DFT results

compound; space group; case; functional; remark; surface energy γ [J/m^2]
Ga3Al2N2P3; I-4m2; (1 0 0) surface plane, 3.6 Å thin film; r2SCAN+D3(BJ); doubtful: the cells may differ in a second way, such as a distortion that only some of them made, so their differences needn't come from the stated change; 0.86
Rh2Zn4GeSi; P-6m2; (11-20) surface plane, 10.2 Å thin film; r2SCAN meta-GGA; doubtful: the cells may differ in a second way, such as a distortion that only some of them made, so their differences needn't come from the stated change; 1.40
Zr2TaFe; P4mm; (1 1 0) surface plane, 6.6 Å thin film; DFT (PBEsol); -; 1.95
CaLaNiCu; Amm2; (1 1 0) surface plane, 4.3 Å thin film; r2SCAN meta-GGA; -; 0.86
W5Cr; C2/m; (1 1 0) surface plane, 8.9 Å thin film; MS-B86bl; doubtful: it includes the strain energy of another functional's geometry; 3.97
BaI4; P-1; (1 0 0) surface plane, 11.5 Å thin film; MS1; doubtful: it includes the strain energy of another functional's geometry; 0.11
NiAuSn6; C2/m; (1 1 0) surface plane, 9.9 Å thin film; optPBE-vdW; doubtful: it includes the strain energy of another functional's geometry; 0.59
HgZnSSe; R3m; (11-20) surface plane, 4.0 Å thin film; PET-OMAD-S (machine-learned potential); -; 0.19
Y3AlSe2; Immm; (001) surface, 6.3 Å film; r2SCAN meta-GGA; -; 1.11
FeIr3Ga2; P4/mmm; (101) surface, 8.5 Å film; r2SCAN meta-GGA; doubtful: it includes the strain energy of another functional's geometry; 2.33
MgY2Ag; P4/mmm; (1 1 0) surface plane, 13.0 Å thin film; r2SCAN meta-GGA; -; 1.08
BiSO3F; P2_1/m; (1 1 0) surface plane, 7.6 Å thin film; SevenNet-0 (machine-learned potential); -; 0.33
Zr2NbIn; P4/mmm; (1 1 0) surface plane, 5.0 Å thin film; PET-OMAD-S (machine-learned potential); -; 1.58
YbNiGa; Pnma; (0 0 1) surface plane, 7.3 Å thin film; HSE06 hybrid DFT; doubtful: it includes the strain energy of another functional's geometry; 1.08
VCo2Si3; R3m; (11-20) surface plane, 7.5 Å thin film; PET-OMat-S (machine-learned potential); -; 2.04
CaPtAl; Pbcm; (0 1 0) surface plane, 3.8 Å thin film; r2SCAN meta-GGA; -; 1.36
TiVO4; I4_1md; (1 0 0) surface plane, 9.7 Å thin film; MACE-MPA-0 (machine-learned potential); -; 0.42
La2AgAs; Cmcm; (0 0 1) surface plane, 8.8 Å thin film; HSE06 hybrid DFT; doubtful: it includes the strain energy of another functional's geometry; 0.59
LaZrNbN3; P2_1/m; (0 1 0) surface plane, 9.9 Å thin film; r2SCAN meta-GGA; -; 1.91
titanium monoselenide; Pnma; (1 1 0) surface plane, 4.5 Å thin film; r2SCAN+SOC; doubtful: it includes the strain energy of another functional's geometry; 1.07
Sc3Zn4Al2; C2/m; (0 1 0) surface plane, 6.5 Å thin film; DFT (PBEsol); -; 1.61
BaPd2Au; R-3m; (11-20) surface, 9.2 Å film; HSE06 hybrid DFT; doubtful: it includes the strain energy of another functional's geometry; 0.79
Mg2AuAg; Fm-3m; (1 1 0) surface plane, 18.5 Å thin film; r2SCAN meta-GGA; -; 0.94
PtPd2Al; I4/mcm; (101) surface, 4.4 Å film; DFT-LDA; doubtful: it includes the strain energy of another functional's geometry; 2.09
Ti2Mo2Rh; I4/mmm; (1 1 0) surface plane, 4.4 Å thin film; HSE06 hybrid DFT; doubtful: it includes the strain energy of another functional's geometry; 2.64
Ti4RhAg; P4/mmm; (1 1 0) surface plane, 8.5 Å thin film; DFT (PBEsol); -; 2.18
VPt3; P2_1/m; (0 0 1) surface plane, 8.9 Å thin film; MACE-MPA-0 (machine-learned potential); -; 1.81
MgNiIn; Pnma; (100) surface, 17.0 Å film; DFT (PBEsol); -; 1.20
strontium zirconium selenide; Pnma; (0 1 0) surface plane, 7.9 Å thin film; N12; doubtful: it includes the strain energy of another functional's geometry; 0.42
Ru2Co3Ni2; R3m; (11-20) surface plane, 3.8 Å thin film; r2SCAN meta-GGA; -; 2.47
ordered Cd0.5Hg0.5S; Pmc2_1; (0 1 0) surface plane, 21.5 Å thin film; vdW-DF3-opt2; doubtful: it includes the strain energy of another functional's geometry; 0.31
NiAlGe; F-43m; (1 1 0) surface plane, 9.9 Å thin film; r2SCAN+rVV10; -; 1.71